AgCuZnGeS4 (I-4) was studied in GGA-PBEsol, where its heat of formation equals -0.43 eV atom⁻¹.
Within r²SCAN, orthorhombic Y₄CS₂ (#65) is found to have a heat of formation of -1.57 eV atom⁻¹.
tetragonal ZrTiAg₂Si₄ (#99) was studied in vdW-DF3-opt2, where its heat of formation equals -0.32 eV atom⁻¹.
LaZrBiO6 (P312) was studied in SevenNet-l3i5 (machine-learned potential), where its heat of formation equals -2.39 eV atom⁻¹.
cubic BaCaAuAs (#216) was studied in PET-OMAD-S (machine-learned potential), where its heat of formation equals -0.87 eV atom⁻¹.
CdHgZn2Te4 (R3m) was studied in HSE, where its heat of formation equals -0.51 eV atom⁻¹.
Within r²SCAN, tetragonal Zr₈Co₂NiPd (#89) is found to have a heat of formation of -0.28 eV atom⁻¹.
hexagonal W₄NiGaC₂ (#187) was studied in r2SCAN+rVV10, where its heat of formation equals 0.15 eV atom⁻¹.